First-principles data

HSE06 at r2SCAN's lattice gives the complex formed by Fe at the Ga position and F at the N position in gallium nitride (q = +2, point group Cs) a bond length r(F–Fe) at the defect centre (72-site cell, one-point Brillouin-zone sampling) of 2.103 Å.
ωB97X-D3(BJ) gives the gas-phase protolysis TaH3Cp2 + HBr → TaH2Cp2Br + H2 a length of the reacting Ta–H bond in the first reactant of 1.77 Å, a Mayer bond order (MBO) of the reactive Ta–H bond in the first reactant of 0.92, a Hirshfeld charge of Ta in the first reactant of 0.25 e, a bond distance d(H–Br) (reactant 2, reacting bond) of 1.42 Å and a H–Br Mayer bond order in the second reactant (reacting bond) of 0.99.